Computed values

With DFT (LDA), we obtain for the (110) surface plane of In3P2Sb [No. 36] (4.2 Å thin film) a valence band maximum below the vacuum level of 5.5 eV.